Simulation summary

| Crystal | Symmetry | Case | Functional | Remark | Result |
|---|---|---|---|---|---|
| amorphous In-Ga-Zn oxide (In:Ga:Zn = 1:4:1) | - | Zn atom (bonded to 4 O at 1.88 to 2.11 Å), defect-free, quenched sample 8 | HSE06 on r2SCAN geometries | such values missed their lab check; a learned potential made the glass; the sign means little, as η is near 1 | QCC C_Q for Zn-67 20.7 MHz |
| aqueous oxidation of the Si-Si bond of SiH2(NH2)-SiH3 (a cluster model of silicon-rich nitride) by HO2⁻ | - | multistep oxidation in 1 M etchant with 3 extra explicit solvent waters | ωB97M-V/C-PCM//B3LYP-D4 | this method missed its lab check | product-complex free energy at 25 °C, referenced to the free reactants -536.1 kJ/mol |
| HfO2-on-SiO2 dielectric stack on the (110) surface of silicon | - | Hf atom (bonded to 5 O at 1.97 to 2.16 Å; 2.1 Å from the defect's centre; 3.2 Å into the amorphous HfO2 from the SiO2/HfO2 interface nearest the channel's upper face) at an O vacancy (charge 0; 2.9 Å into the amorphous HfO2 from the SiO2/HfO2 interface nearest the channel's upper face) in a stack | PBEsol ΔSCF on HSE06 geometries | atoms' shifts narrowly missed their lab check; one small model of the interface; a final state kept from drawing electrons into an empty level; the frozen core made Hf's shifts 21% too large in test molecules | Hf 4f binding energy shift relative to the average inside the defect-free amorphous HfO2 -0.48 eV; Hf 4f initial-state shift with respect to the average binding energy in the interior of the amorphous HfO2 without the defect -0.15 eV; final-state relaxation component of the hafnium 4f photoemission shift from the average line inside the amorphous HfO2 before the defect is introduced -0.33 eV |
| Ge-I | - | complex formed by substitutional B and substitutional S, μ_tot(q = +1) = 0 μB, μ_tot(q = 0) = 1 μB | HISS | such values missed their lab check | relaxation energy in charge state +1, from the equilibrium geometry of charge state 0 0.32 eV; Huang–Rhys factor on the q = +1 potential energy surface, starting from the q = 0 structure 21; effective vibrational energy ħΩ of the charge +1 state along the +1/0 configuration coordinate 16 meV; relaxation energy in charge state 0, from the equilibrium geometry of charge state +1 0.20 eV; Huang–Rhys factor on the q = 0 potential energy surface, starting from the q = +1 structure 14; effective vibrational energy ħΩ of the charge 0 state along the +1/0 configuration coordinate 15 meV |
| α-cristobalite SiO2(101) with 4.9 single silanols per nm² | - | reaction O-GaEt2* + N2H4 → O-GaEt(NHNH2)* + C2H6 (co-reactant's ligand exchange; following O-H* + GaEt3 → O-GaEt2* + C2H6; the grafted Ga is bonded to one O and one OH of the surface), 1.63 nm² cell | r2SCAN+rVV10 | - | outward dipole moment change Δμ per cell after the reaction step, relative to the surface before it, excluding any gas-phase product 0.25 e Å |
| extra hydrogen atom in an interstitial position near the boundary between Al2O3 (amorphous) and In2O3(001) (bixbyite) | - | 7.3 Å into the bixbyite In2O3 from interface 1, bonded to 1 O at charge +1, bonded to 2 In at charge -1, Fermi level at the VBM of bixbyite In2O3, against H2 molecules | r2SCAN | one site in one model; its depth differs with its charge; not checked against measurements | formation energy of the defect with charge q = +1 -1.96 eV |
| bare (010) surface of NiSi (space group Pnma, b < a and b < c) | - | surface Si atom (bonded to 4 Ni and Si, and to Cl of the adsorbate; level with the adsorbate-free surface's top heavy atom) beside intact adsorbed GeCl4, adsorbate coverage of 0.89 per nm² | r2SCAN+rVV10 | the thin slab distorts; the surface is metastable, as it has a lower form; partly dissociated, with a bond stretched by over 18%; at best metastable, as a reacted form is lower | min. Si-Ni bond distance 2.26 Å; length of the longest silicon–nickel bond 2.41 Å; bond distance R(Si–Si) 2.42 Å; distance from surface Si to the bonded Cl atom of the adsorbate 2.23 Å |
| the reaction RhCl3* → RhCl2* + Cl* on Rh(111) precovered with 11.9 H per nm² | - | 1.01 nm² cell | harmonic transition-state theory on optB88-vdW//rev-vdW-DF2 | the same calculation in rev-vdW-DF2 missed its lab check on clean surfaces' barriers; may be too fast, as any rise to the separated fragments isn't counted | log₁₀ of the forward rate constant k_f (s⁻¹) at 200 °C 9.8; log₁₀ of the forward rate constant k_f (s⁻¹) at 300 °C 10.3; log₁₀ of the forward rate constant k_f (s⁻¹) at 400 °C 10.7; log10 γ (reaction probability per gas-phase collision with the surface, no blocking by the layer, 300 °C) 0.0 |
| H-covered 4H-SiC(0001) with one adatom bound to each topmost Si | - | etch step (*C)3Si• + COF2(g) → (*C)3SiF + COF(g) (the dangling bond taking F from COF2), cell area 0.98 nm² | HSE06-D3(BJ)//r2SCAN+rVV10 | this method missed its lab check on barriers; on the hexagonally stacked one of this polytype's two terraces; semilocal DFT tends to lower or remove radicals' barriers | activation energy from the adsorbed state 1.11 eV; relative TS energy (separated reactants = 0) 0.95 eV; E(TS) − E(adsorbed products) 2.34 eV; overall E_a (max. rise from any state to a later one, incl. desorption) 1.11 eV |
| ZrCp(NMe2)3 adsorbed on bare θ-TaN(0001), ending in Ta | - | coverage 1.12 × 10¹⁴ cm⁻², molecular state | r2SCAN+rVV10 | partly dissociated, with a bond stretched by over 18%; the surface is metastable, as it has a lower form; at best metastable, as a reacted form is lower in r2SCAN+rVV10 | surface distortion energy 0.45 eV; ΔE_def of the adsorbate 7.71 eV; interaction energy of the deformed adsorbate and surface -13.54 eV; E_ads,nl (nonlocal dispersion part of the adsorption energy) -1.57 eV |
| an extra Mg atom in amorphous CaMgSi2O6 | - | charge +2, mean over cells | HSE06 on r2SCAN geometries | not checked against measurements; a learned potential made the glass; a lower path may be missing | energy barrier to migrate 10 Å from the most stable site 2.25 eV |
| monoclinic HfO2 | - | complex formed by Ca incorporated on the Hf sublattice and a Cu interstitial defect, charge 0, spin 1/2, about C1 symmetry, nucleus: Hf with 7 O at 2.05 to 2.22 Å and 1 Cu at 2.58 Å, 2.58 Å from the atom with the most spin | r2SCAN on HSE06 geometries | hardly checked against measurements for such a metal; the isotropic part lacks core polarization | isotropic hyperfine coupling constant of ¹⁷⁷Hf -5.75 MHz; dipolar ¹⁷⁷Hf hyperfine coupling constant T (A∥ = a_iso + 2T) -0.32 MHz |
| single N adatom on clean TiC(100) | - | - | r2SCAN+rVV10 | - | minimum adatom–C distance at the TS of the lowest-barrier hop 1.49 Å; saddle-point height over the outermost atom of the clean surface, lowest-energy hopping path 0.96 Å; Bader partial charge at the lowest-barrier hop's transition state -0.98 e; absolute value of the Hirshfeld-projected spin moment on the adatom, easiest-hop TS 0.00 μ_B |
| Si2H6 adsorbed on hydroxylated β-Ga2O3(010) with 5.8 terminal OH and 5.8 bridging OH per nm² | - | coverage 0.73 × 10¹⁴ cm⁻², molecular state | r2SCAN+rVV10 | some Bader basins are ill defined | net atoms-in-molecules (Bader) charge on the adsorbate 0.03 e |
| Nb(110) (clean surface) | - | ordered monolayer of the amine C8H19N (R-NH2 → RNH2*, R = octyl), 4.34 molecules/nm², 1 per cell | BEEF-vdW on rev-vdW-DF2 geometries | this kind of calculation missed its lab check; such changes were mostly too negative | work function shift relative to the uncoated surface -2.54 eV |
| glassy GeSe | - | reaction Ge-Ge + CH3OH → Ge-OCH3 + H-Ge of one molecule with one Ge-Ge bond, for one 2.52 Å Ge–Ge bond giving a low transition state and a low product, where the attacked Ge has 3 Se and 1 Ge nearest neighbours and the leaving Ge has 2 Se and 2 Ge at 96°, 102° and 140° to the bond | rev-vdW-DF2 on r2SCAN+rVV10 geometries | barely checked against measurements; a learned potential made the glass; other bonds change too; probably about 0.2 eV too low, to judge by coupled cluster on molecules; a higher saddle may lie on the way | E_TS (vs. free gas + empty glass) 1.22 eV; energy barrier relative to the most stable pre-reaction complex at the bond 1.22 eV |
| TiN(001)/m-HfO2(010)/TiN(001) stack with 3.7 extra O atoms per nm² | - | O atom (bonded to 2 Hf at 1.97 to 2.12 Å and 1 La at 2.25 Å; bonded to the added La; 4.4 Å into the monoclinic HfO2(010) from the electrode's outer plane) at La on Hf's site (2.8 Å into the monoclinic HfO2(010) from the electrode's outer plane) in a stack | PBEsol ΔSCF on r2SCAN geometries | atoms' shifts narrowly missed their lab check; one small model of the interface; the shift's zero is unsure by a few tenths of an eV | ΔBE(O 1s) vs. the defect-free m-HfO2(010) mean at 3–5.5 Å from the metal -0.75 eV; O 1s core-level shift in the initial-state approximation, referenced to the average over sites 3–5.5 Å from the metal in defect-free m-HfO2(010) -0.73 eV; final-state binding-energy shift ΔE_final of O 1s w.r.t. the site average in pristine m-HfO2(010) at a distance of 3 to 5.5 Å from the metal -0.02 eV |
| Mo(110) surface with θ_O = 0.5 ML in threefold hollow sites and (2×1) order | - | one impact of a neutral 50 eV Ar atom, normal incidence aimed 0.72 Å from O and 0.97 Å from Mo, these being 1.1 Å above and 0.1 Å below the top respectively, slab at 0 K | RPBE on r2SCAN geometries | not checked against measurements; one trajectory, not a mean | net energy change of the relaxed slab plus any departed species at rest, relative to the pristine slab and the free projectile 0.52 eV |
| all-amorphous HfO2-on-InGaZn4O7 stack | - | O atom (bonded to 2 Zn at 2.06 to 2.20 Å, 1 In at 2.14 Å and 1 Hf at 2.16 Å; 3.1 Å from the defect's centre; 1.0 Å into the amorphous InGaZn4O7 from the interface) at an O vacancy (charge +2; 0.6 Å into the amorphous InGaZn4O7 from the interface) in a stack | PBEsol ΔSCF on HSE06 geometries | atoms' shifts narrowly missed their lab check; one small model of the interface; includes a wider rearrangement of the stack | O 1s CLS vs. the same atom with the defect absent 0.52 eV; O 1s initial-state shift referenced to the same atom without the defect 0.53 eV; final-state term of ΔE_B(O 1s) relative to the same atom in the defect-free model -0.01 eV |
| cubic Ir | Fm-3m, No. 225 | random substitution of iridium by niobium, 2.9 defects per 100 lattice sites | PBEsol | - | typical Nb–Nb NN distance 4.51 Å; typical nearest-neighbor distance from Nb to Ir 2.69 Å; typical Ir–Ir NN distance 2.69 Å |
| monoclinic ZrO2 | - | complex formed by Nb incorporated on the Zr sublattice and Sc incorporated on the Zr sublattice, charge +1, spin 1/2, about C1 symmetry, nucleus: O with 3 Zr at 2.06 to 2.23 Å, 2.61 Å from the atom with the most spin | HSE06 | a lower, rearranged state exists | p contribution to the site's PAW-sphere spin magnetisation 0.073 electrons |
| the reaction CH3CH2CH2* → CH3CHCH2* + H* on Sc/Si-terminated ScSi(010) (axes c < a < b) | - | - | RPBE//rev-vdW-DF2 | - | forward activation barrier from the adsorbed reactant 0.80 eV |
| AlN (0001) face with adsorbed fluorine (F/top-layer Al atomic ratio = 0.75) | - | C atom (bonded to 2 H, C and S) of intact adsorbed EtSH, adsorbate coverage of 1.00 per nm² | PBEsol ΔSCF on r2SCAN+rVV10 geometries | not checked against measurements; the slab has an unscreened polarization field; a bond of the surface opens | ΔBE(C 1s) relative to C bonded to 2 H, C and S in gaseous C2H5SH 0.25 eV |
| lone Ir adatom on 3% biaxially compressed Au(111) | - | - | transition-state theory on r2SCAN+rVV10 | not checked against measurements; functionals disagree on its spin; the prefactor is assumed, and may be tenfold off | exchange rate per path with a surface atom at 25 °C 130 s⁻¹; exchange rate per path with a surface atom at 100 °C 15000 s⁻¹; exchange rate per path with a surface atom at 250 °C 3.7e+06 s⁻¹; exchange rate per path with a surface atom at 400 °C 7.6e+07 s⁻¹ |
| amorphous mixed oxide of indium, gallium and zinc in the atomic proportions 2:1:1 | - | nearest metal to an H on metal at an O vacancy holding one H (charge +1) | r2SCAN ΔSCF | not checked against measurements; a learned potential made the glass; some sites include a lasting rearrangement of the glass | intersite spread in the chemical shift of the In 3d photoelectron binding energy (1σ, restricted to the 9 sites where that atom is In) 0.22 eV; intersite spread in the chemical shift of the Zn 2p photoelectron binding energy (1σ, restricted to the 7 sites where that atom is Zn) 0.22 eV |
| cubic Al | Fm-3m, No. 225 | substitutional Cd | r2SCAN | not checked against measurements | heat of solution of Cd from bulk cadmium 0.75 eV |
| amorphous oxide of Ga and Zn in the atomic ratio 5:1 | - | O atom (bonded to 3 Ga; 3.21 Å from the defect) at interstitial H (charge +1; as a hydroxyl; nearest metals Ga at 2.3 Å, Zn at 2.3 Å, Ga at 2.7 Å, Ga at 3.0 Å and Ga at 3.6 Å) | r2SCAN | such values missed their lab check; a learned potential made the glass | ¹⁷O quadrupolar coupling constant C_Q 6.48 MHz; EFG asymmetry parameter η 0.17 |
| low-density amorphous structure of InGaZnO4 at 5.24 grams per cubic centimetre | - | Zn atom (with a share of the trapped electrons; neighbours O at 1.95, 2.00 and 2.27 Å; nearest metal Ga at 2.35 Å; 2.57 Å from the defect) at interstitial H (charge -1; as a hydroxyl; nearest metals Zn at 2.6 Å, In at 2.7 Å, Ga at 3.4 Å, Ga at 3.5 Å and Zn at 3.6 Å) | r2SCAN ΔSCF | not checked against measurements; a learned potential made the glass; metals trap two of the electrons, and in HSE06 such forms are almost never as stable as charge +1; includes a lasting rearrangement of the glass; without the cell's charged background, about 0.2 eV higher per unit of positive charge | Zn 2p binding energy relative to the average for zinc in the defect-free film 0.31 eV |
| (Ga, La)-codoped w-AlN with Ga on 4.17% and La on 4.17% of cation sites | - | stress-free, one Al44Ga2La2N48 SQS, most favourable unconstrained ferroelectric reversal path identified in a cell of 48 f.u. | r2SCAN+rVV10 | not checked against measurements | polarization reversal barrier 82.4 meV per formula unit |
| the aqueous equilibrium [V(H2O)6]³⁺ + C6H5O7³⁻ ⇌ [V(C6H5O7)(H2O)3] + 3 H2O | - | ligand, in any protonation state: citrate | ωB97M-V/SMD//B3LYP-D4 with no outer waters | this method missed its lab check; the method's mean absolute error on like measurements is 9.3 log units | log K for binding at 25 °C 38.1; Δ_rG° at 25 °C -217.5 kJ/mol |
| gaseous Pt(C2H4)(CO)2 | - | name: dicarbonyl(ethylene)platinum | binary-encounter-Bethe (BEB) theory on G0W0 levels//ωB97X-D3(BJ) | not checked against measurements | 10 eV total electron ionisation (EI) cross-section 0.249 Å²; 12 eV total electron ionisation (EI) cross-section 1.36 Å²; 15 eV total electron ionisation (EI) cross-section 3.24 Å²; 20 eV total electron ionisation (EI) cross-section 6.89 Å²; 30 eV total electron ionisation (EI) cross-section 12.6 Å²; 50 eV total electron ionisation (EI) cross-section 17.3 Å² |
| ligand-exchange pathway from TiBr4 + GeH4 to TiHBr3 + GeH3Br in the gas phase | - | - | ωB97X-D3(BJ) | - | length of the first reactant's titanium–bromine bond undergoing reaction 2.30 Å; BO_Mayer(Ti–Br) of the reacting bond in reactant 1 1.24; q_Hirshfeld(Ti) in the first reactant 0.30 e; separation between the Ge and H atoms of the second reactant's reacting bond 1.53 Å; second-reactant Mayer bond order for the Ge–H bond that undergoes reaction 0.96; Hirshfeld atomic charge q(Ge) in the second reactant 0.24 e |